DFT results

BaSiF6 (space group #166), +2% uniaxial deformation along [0001]
functional: HISS
calculated band gap: 11.3 eV